We ran r2SCAN on an O vacancy near the interface of SiO2 on the polar faces of GaN (1.1 Å into the amorphous SiO2 from interface 2, the N face, (000-1), of GaN against SiO2, total charge 0, reaction: Si-Si + H2O → Si-OH + H-Si) (remark: one path at one site in one model; an end point may not be fully relaxed; the path dips below its end; only H's modes are counted; not checked against measurements) and found that its zero-point correction to the forward barrier (with hydrogen) is -0.159 eV, its zero-point correction to the forward barrier (with deuterium) is -0.112 eV, its zero-point correction to the reverse barrier (with hydrogen) is -0.106 eV, its zero-point correction to the reverse barrier (with deuterium) is -0.075 eV, its zero-point correction to the reaction energy (with hydrogen) is -0.053 eV and its zero-point correction to the reaction energy (with deuterium) is -0.037 eV.
We ran r2SCAN on Cu on Ga's site next to Sn on Ga's site in zinc-blende GaAs (F-43m) (charge -1, atom: Sn with 4 As at 2.58 to 2.61 Å, part of the defect) and found that its Bader charge of Sn (ground state) is 0.79 e.
When Fe_i in boron nitride (BN) (F-43m) (defect charge +1, spin moment 1 μ_B, phonon-electron scattering not included) is calculated with r2SCAN + T-matrix and Boltzmann transport (remark: this method missed its lab check on dopants that give free carriers; the defect's scattering is probably a little low; leaves out scattering by the defect's spin or reorientation; rough, as it's largely extrapolated to long waves; rough, as an atom is too loosely held to be harmonic), the lattice thermal conductivity at 300 K (1e21 defects/cm³) is 26.1 W/(m K).
We ran r2SCAN on copper(I) iodide (CuI) (F-43m) (fully relaxed (111)[11-2] shear deformation) and found that its stiffness of the softest long-wavelength acoustic wave (at 42% shear strain) is 1.6 GPa.
We ran ωB97M-V/SMD//B3LYP-D4 on Si–Si scission by aqueous HF/H3O⁺ in Si(SiH3)3-SiH3 (Si cluster model) (3 additional explicit water molecules, 1 M preassociated etchant, direct pathway without adduct formation) (remark: this method missed its lab check) and found that its gas-phase electronic part of the Gibbs energy barrier at 25 °C is 200.6 kJ/mol, its continuum solvation part of the Gibbs energy barrier at 25 °C is -93.8 kJ/mol, its zero-point part of the Gibbs energy barrier at 25 °C is 6.7 kJ/mol, its thermal enthalpy part of the Gibbs energy barrier at 25 °C is -0.3 kJ/mol and its entropic (-TΔS) part of the Gibbs energy barrier at 25 °C is 57.4 kJ/mol.
When the gas-phase dissociative electron attachment e⁻ + SnMe3(NiPr2) → SnMe2(NiPr2) + CH3⁻ is calculated with PBE0-D3(BJ)//ωB97X-D3(BJ) (remark: not checked against measurements), the thermochemical threshold energy at 0 K is 2.78 eV.
We ran LAK on r2SCAN geometries on an O atom (bonded to 3 In and 1 Ga at 1.99 to 2.28 Å) in amorphous In-Ga-Zn oxide (In:Ga:Zn = 3:2:1) (defect-free, quenched sample 8) (remark: such values missed their lab check; a learned potential made the glass; the sign means little, as η is near 1) and found that its quadrupole coupling C_Q of ¹⁷O is -3.03 MHz.
We ran r2SCAN+rVV10 on a short-circuited Pt(111)/Hf0.5Zr0.5O2(111)/Pt(111) capacitor with the film in the ferroelectric Pca2_1 phase (6 cation planes thick, ordered alloy, fcc Pt strained to fit the film, abrupt single-domain model, polarization counted from cubic fluorite, with 1/2 O removed for each outermost cation at its top interface, polarized away from the top interface, planes counted from the interface that the polarization points away from) (remark: not checked against measurements) and found that its density of states at the Fermi level in cation plane 1 is 0.041 per eV per cation, its density of states at the Fermi level in cation plane 2 is 0.0023 per eV per cation, its density of states at the Fermi level in cation plane 3 is 0.00011 per eV per cation, its density of states at the Fermi level in cation plane 4 is 0.00014 per eV per cation, its density of states at the Fermi level in cation plane 5 is 0.0023 per eV per cation and its density of states at the Fermi level in cation plane 6 is 0.030 per eV per cation.